First-principles data

monoclinic Ba2 Bi1 P1 Sn1 (space group P21/m, #11) by r²SCAN+rVV10 -> nearest-neighbour bond length d(Sn–P) 2.52 Å, nearest-neighbour bond length d(Sn–Bi) 3.00 Å, nearest-neighbour bond length d(Ba–P) 3.04 Å
orthorhombic Cl1 F1 O1 Sn2 (space group Cmme, #67) by r2SCAN -> nearest-neighbour bond length d(Sn–O) 2.25 Å, nearest-neighbour bond length d(Sn–F) 2.47 Å, nearest-neighbour bond length d(Sn–Cl) 3.03 Å
cubic V1 Zn6 (space group Fm-3m, #225) by r2SCAN -> nearest-neighbour bond length d(V–Zn) 2.68 Å, nearest-neighbour Zn–Zn distance 2.68 Å
monoclinic Ac1 Li1 O5 U1 (space group C2/c, #15) by r2SCAN -> nearest-neighbour bond length d(Li–O) 1.93 Å, nearest-neighbour bond length d(U–O) 2.03 Å, nearest-neighbour bond length d(Ac–O) 2.47 Å
MgZr6Sn (space group P-6m2) by r2SCAN -> nearest-neighbour Zr–Zr distance 3.10 Å, nearest-neighbour bond length d(Zr–Sn) 3.14 Å, nearest-neighbour bond length d(Mg–Zr) 3.16 Å
L12 FePd3 by r2SCAN -> nearest-neighbour bond length d(Fe–Pd) 2.73 Å
orthorhombic Co1 Gd1 K1 O3 (space group Cmcm, #63) by r²SCAN+U -> nearest-neighbour bond length d(Co–O) 1.91 Å, nearest-neighbour bond length d(Gd–O) 2.31 Å, nearest-neighbour bond length d(K–O) 2.86 Å
monoclinic C3 N1 O2 Ti6 (space group C2/m, #12) by r2SCAN -> nearest-neighbour bond length d(Ti–C) 2.08 Å, nearest-neighbour bond length d(Ti–N) 2.12 Å, nearest-neighbour bond length d(Ti–O) 2.20 Å
hexagonal Al1 Ni1 Zr1 (space group P-62m, #189) by r2SCAN -> nearest-neighbour bond length d(Ni–Al) 2.44 Å, nearest-neighbour bond length d(Zr–Ni) 2.71 Å
tetragonal Ga1 Ni4 Sc2 Si3 (space group P-4m2, #115) by r2SCAN -> nearest-neighbour bond length d(Ni–Si) 2.20 Å, nearest-neighbour bond length d(Ni–Ga) 2.33 Å, nearest-neighbour bond length d(Sc–Ni) 2.90 Å
orthorhombic Ga1 Si3 Ti2 (space group Amm2, #38) by r2SCAN -> nearest-neighbour Si–Si distance 2.41 Å, nearest-neighbour bond length d(Ga–Si) 2.53 Å, nearest-neighbour bond length d(Ti–Si) 2.59 Å
orthorhombic Ba1 Ge1 In2 Mg1 (space group Imm2, #44) by r2SCAN -> nearest-neighbour bond length d(In–Ge) 2.73 Å, nearest-neighbour bond length d(Mg–Ge) 2.84 Å, nearest-neighbour bond length d(Ba–Ge) 3.65 Å
Sr2AuZn4Al3 (space group P-4m2) by r2SCAN -> nearest-neighbour bond length d(Zn–Al) 2.58 Å, nearest-neighbour bond length d(Au–Zn) 2.62 Å, nearest-neighbour bond length d(Sr–Zn) 3.36 Å
cubic Ag1 Ga1 In1 (space group F-43m, #216) by r2SCAN -> nearest-neighbour bond length d(Ag–Ga) 2.77 Å, nearest-neighbour bond length d(Ag–In) 2.77 Å
cubic Ge1 Mn2 Rh1 (space group F-43m, #216) by r2SCAN -> nearest-neighbour bond length d(Mn–Ge) 2.63 Å, nearest-neighbour Mn–Mn distance 2.63 Å, nearest-neighbour bond length d(Mn–Rh) 2.63 Å
tetragonal Ba2 Br1 Lu1 O3 (space group P4/nmm, #129) by r2SCAN -> nearest-neighbour bond length d(Lu–O) 2.08 Å, nearest-neighbour bond length d(Ba–O) 2.53 Å, nearest-neighbour bond length d(Lu–Br) 3.26 Å